Calculated properties

r²SCAN+rVV10 run on trigonal MgO₂H₂(0001) grown on antifluorite K₂S(111) finished: separation work = 0.607 J m-2, minimum atom–atom distance between film and substrate = 2.53 Å, potential step due to the interface dipole = -0.140 eV
r²SCAN+rVV10 run on F-43m ZnSe(110) on P63/mmc WSe2(0001) finished: separation work = 0.241 J m-2, minimum atom–atom distance between film and substrate = 3.52 Å, potential step due to the interface dipole = 0.0690 eV
r²SCAN+rVV10 run on cubic SrO(100) grown on cubic SrZrO₃(100) finished: separation work = 1.21 J m-2, minimum atom–atom distance between film and substrate = 2.27 Å, potential step due to the interface dipole = -1.87 eV
r²SCAN+rVV10 run on cubic TmMg(110) grown on cubic CoSi₂(110) finished: separation work = 3.90 J m-2, minimum atom–atom distance between film and substrate = 2.66 Å, Φ(TmMg) − Φ(CoSi₂) = -1.19 eV
r²SCAN+rVV10 run on Fm-3m NaF(100) on F-43m BeS(100) finished: separation work = 0.836 J m-2, minimum atom–atom distance between film and substrate = 1.56 Å, potential step due to the interface dipole = -3.32 eV
r²SCAN+rVV10 run on cubic Ir(111) grown on hexagonal Ho(0001) finished: separation work = 5.01 J m-2, minimum atom–atom distance between film and substrate = 2.55 Å, Φ(Ir) − Φ(Ho) = 2.26 eV
r²SCAN+rVV10 run on monoclinic Pd₅B₂(201) grown on tetragonal TeO₂(101) (remark: this method failed a lab check: work of separation) finished: separation work = 1.33 J m-2
r²SCAN+rVV10 run on hexagonal MoS₂(0001) grown on hexagonal CaP(101̄0) finished: separation work = 0.679 J m-2, minimum atom–atom distance between film and substrate = 2.86 Å, potential step due to the interface dipole = 1.63 eV